First-principles data

RhSnSbO6 (Cmmm)
functional: r²SCAN
largest eigenvalue of κ_lat (r2SCAN, phonon BTE, T = 300 K): 43.21 W/mK

CdAlGe3Si3AsS (Cm)
functional: r²SCAN
largest eigenvalue of κ_lat (r2SCAN, phonon BTE, T = 300 K): 19.15 W/mK
increase in κL from natural abundance to isotopically pure at 300 K in r2SCAN: 7.4 %

PtSnS4 (R-3m), temperature: 300
functional: r²SCAN+rVV10
largest eigenvalue of κ_lat (r2SCAN, phonon BTE, T = 300 K): 54.43 W/mK
isotopically pure average lattice thermal conductivity at 300 K (r2SCAN, BTE): 37.68 W/mK
r2SCAN BTE 4ph share of heat-carrying phonon scattering at T = 300 K: 5.0 %
phonon mean free path at 50% cumulative lattice thermal conductivity at 300 K (BTE, r2SCAN): 139.3 nm
κph,a (300 K, r2SCAN BTE): 54.43 W/mK
lattice contribution to the thermal conductivity along b at 300 K (Boltzmann transport, r2SCAN meta-GGA): 54.43 W/mK

ZnInAl3As4Se (R3m), temperature: 300
functional: r²SCAN
largest eigenvalue of κ_lat (r2SCAN, phonon BTE, T = 300 K): 18.39 W/mK
isotopically pure average lattice thermal conductivity at 300 K (r2SCAN, BTE): 15.46 W/mK
r2SCAN BTE 4ph share of heat-carrying phonon scattering at T = 300 K: 10.3 %
phonon mean free path at 50% cumulative lattice thermal conductivity at 300 K (BTE, r2SCAN): 106.9 nm
κph,a (300 K, r2SCAN BTE): 18.39 W/mK
lattice contribution to the thermal conductivity along b at 300 K (Boltzmann transport, r2SCAN meta-GGA): 18.39 W/mK

Y3GaTe6 (Cmc21), temperature: 300
functional: r²SCAN
largest eigenvalue of κ_lat (r2SCAN, phonon BTE, T = 300 K): 1.60 W/mK
isotopically pure average lattice thermal conductivity at 300 K (r2SCAN, BTE): 1.47 W/mK
r2SCAN BTE 4ph share of heat-carrying phonon scattering at T = 300 K: 5.1 %
phonon mean free path at 50% cumulative lattice thermal conductivity at 300 K (BTE, r2SCAN): 37.5 nm
κph,a (300 K, r2SCAN BTE): 1.60 W/mK
lattice contribution to the thermal conductivity along b at 300 K (Boltzmann transport, r2SCAN meta-GGA): 1.24 W/mK

Ag2NiGa2Te5 (C2), temperature: 300
functional: r²SCAN
remark: without scattering by electrons or spins
largest eigenvalue of κ_lat (r2SCAN, phonon BTE, T = 300 K): 1.71 W/mK
isotopically pure average lattice thermal conductivity at 300 K (r2SCAN, BTE): 1.35 W/mK
κph,a (300 K, r2SCAN BTE): 1.32 W/mK
lattice contribution to the thermal conductivity along b at 300 K (Boltzmann transport, r2SCAN meta-GGA): 1.16 W/mK
lattice thermal conductivity κL in the c direction at 300 K from the phonon BTE with the r2SCAN functional: 1.53 W/mK

ZnBe4Te5 (R3m), temperature: 300
functional: r²SCAN
largest eigenvalue of κ_lat (r2SCAN, phonon BTE, T = 300 K): 26.92 W/mK
isotopically pure average lattice thermal conductivity at 300 K (r2SCAN, BTE): 27.61 W/mK
r2SCAN BTE 4ph share of heat-carrying phonon scattering at T = 300 K: 11.2 %
phonon mean free path at 50% cumulative lattice thermal conductivity at 300 K (BTE, r2SCAN): 83.1 nm
κph,a (300 K, r2SCAN BTE): 26.92 W/mK
lattice contribution to the thermal conductivity along b at 300 K (Boltzmann transport, r2SCAN meta-GGA): 26.92 W/mK

LiGaGe2N4 (Pmn2_1)
functional: r²SCAN
largest eigenvalue of κ_lat (r2SCAN, phonon BTE, T = 300 K): 75.02 W/mK
increase in κL from natural abundance to isotopically pure at 300 K in r2SCAN: 10.9 %